[HSE06] Ge vacancy near the SiO2/strained Si0.75Ge0.25(001) interface (in-plane lattice parameter of Si), 7.7 Å deep in Si0.75Ge0.25 from interface 1, site coordinated by 1 Ge and 3 Si (remark: one site in one model; this method missed its lab check): isotropic Si-29 hyperfine coupling of the atom with the most spin (charge state +1) = -323.5 MHz
[HSE06] Si DB with Si_2O backbonding near the interface of ZrO2/SiO2/Si(001), 0.5 Å from the bottom SiO2/Si(001) interface (interface 4), on the Si side (remark: one site in one model; this method missed its lab check): isotropic Si-29 hyperfine coupling of the atom with the most spin (charge state 0) = -443.5 MHz
[HSE06] Si dangling bond (three O back bonds) near the SiO2/Si(001) interface (model 2), distance from interface 1 into the amorphous SiO2: 2.6 Å (remark: one site in one model; this method missed its lab check): isotropic Si-29 hyperfine coupling of the atom with the most spin (charge state 0) = -1140.9 MHz
[HSE06] a Ga dangling bond (backed by two As and one O) with Si in place of the Ga near the interface of Al2O3 on cation-terminated In0.5Ga0.5As(001), 0.4 Å into the In0.5Ga0.5As from interface 1, the upper cation-terminated (001) face of In0.5Ga0.5As against Al2O3 (remark: one site in one model; the defect moves or rebonds away from this site; this method missed its lab check): isotropic Si-29 hyperfine coupling of the atom with the most spin (charge state +1) = -676.8 MHz